Computed values

compound; space group; method; result
orthorhombic FeTaAs; Pnma; r²SCAN; Fe-projected spin moment magnitude from a calculation with spin-orbit coupling 1.48 Bohr magnetons
monoclinic Pu2YRb3S6; C2/m; r2SCAN+rVV10; Pu-projected spin moment magnitude from a calculation with spin-orbit coupling 4.55 Bohr magnetons
Mn3Co4Sb; I4/mmm; r²SCAN; "Mn-projected spin moment magnitude from a calculation with spin-orbit coupling 3.29 Bohr magnetons; Co-projected spin moment magnitude from a calculation with spin-orbit coupling 1.18 Bohr magnetons; total spin magnetization with SOC 14.00 μB per formula unit"
Ba2Rh3IrO12; R3m; r²SCAN; "Rh-projected spin moment magnitude from a calculation with spin-orbit coupling 0.68 Bohr magnetons; Ir-projected spin moment magnitude from a calculation with spin-orbit coupling 0.34 Bohr magnetons; total spin magnetization with SOC 3.78 μB per formula unit"
orthorhombic MnW2TaB4; Pmm2; r²SCAN; "Mn-projected spin moment magnitude from a calculation with spin-orbit coupling 2.66 Bohr magnetons; total spin magnetization with SOC 2.76 μB per formula unit"
monoclinic VTa2Ca2O8; C2/c; r2SCAN+U; V-projected spin moment magnitude from a calculation with spin-orbit coupling 2.22 Bohr magnetons
CdFe2I6Cl2; P-3; r2SCAN+U+rVV10; "Fe-projected spin moment magnitude from a calculation with spin-orbit coupling 3.69 Bohr magnetons; Cl-projected spin moment magnitude from a calculation with spin-orbit coupling 0.18 Bohr magnetons"
Tl3ZnMn2F9; P-3m1; r2SCAN+U; Mn-projected spin moment magnitude from a calculation with spin-orbit coupling 4.26 Bohr magnetons
La2CoPt3As4; P-4m2; r²SCAN; "Co-projected spin moment magnitude from a calculation with spin-orbit coupling 1.67 Bohr magnetons; total spin magnetization with SOC 1.50 μB per formula unit"
monoclinic PuCuRbTeSe2; P2_1/m; r2SCAN+rVV10; "Pu-projected spin moment magnitude from a calculation with spin-orbit coupling 4.20 Bohr magnetons; total spin magnetization with SOC 4.06 μB per formula unit"
CaPbCrCl6; Cc; r2SCAN+U+rVV10; "Cr-projected spin moment magnitude from a calculation with spin-orbit coupling 3.45 Bohr magnetons; total spin magnetization with SOC 4.00 μB per formula unit"
orthorhombic Na2AmO5B; Cmcm; r²SCAN; Am-projected spin moment magnitude from a calculation with spin-orbit coupling 3.31 Bohr magnetons
Sr2U3S8; C2/m; r2SCAN+rVV10; "U-projected spin moment magnitude from a calculation with spin-orbit coupling 1.78 Bohr magnetons; total spin magnetization with SOC 5.67 μB per formula unit"
PbPdNpO6; P-31c; r²SCAN; Np-projected spin moment magnitude from a calculation with spin-orbit coupling 0.96 Bohr magnetons
monoclinic PuK3F6; P2_1/c; r²SCAN; "Pu-projected spin moment magnitude from a calculation with spin-orbit coupling 4.21 Bohr magnetons; total spin magnetization with SOC 4.86 μB per formula unit"
ThFe4Al8; I4/mmm; r²SCAN; Fe-projected spin moment magnitude from a calculation with spin-orbit coupling 2.13 Bohr magnetons
Tutton salt Tl2Cu(SO4)2·6H2O; -; r²SCAN; "Cu-projected spin moment magnitude from a calculation with spin-orbit coupling 0.75 Bohr magnetons; total spin magnetization with SOC 1.00 μB per formula unit"
trigonal TiPuKO6; P-31c; r²SCAN; Pu-projected spin moment magnitude from a calculation with spin-orbit coupling 1.05 Bohr magnetons
TaNb2Fe5B2; P4/mbm; r²SCAN; "Ta-projected spin moment magnitude from a calculation with spin-orbit coupling 0.23 Bohr magnetons; total spin magnetization with SOC 0.36 μB per formula unit"
MnPdPt4As; P4/mmm; r²SCAN; "Mn-projected spin moment magnitude from a calculation with spin-orbit coupling 4.19 Bohr magnetons; total spin magnetization with SOC 4.63 μB per formula unit"
Li3OsO4; P2/c; r²SCAN; Os-projected spin moment magnitude from a calculation with spin-orbit coupling 1.20 Bohr magnetons
Sc6MnIr5; Cmmm; r²SCAN; "Mn-projected spin moment magnitude from a calculation with spin-orbit coupling 4.03 Bohr magnetons; total spin magnetization with SOC 4.16 μB per formula unit"
La3Y2Bi3; P63/mcm; r2SCAN+rVV10; Y-projected spin moment magnitude from a calculation with spin-orbit coupling 0.33 Bohr magnetons
orthorhombic Al2MnTeO8; Cmmm; r2SCAN+U; Mn-projected spin moment magnitude from a calculation with spin-orbit coupling 2.59 Bohr magnetons